When vacancy-ordered double perovskite Br6Rb2Se is calculated with HSEsol, the volume is 31.9 Å³/atom.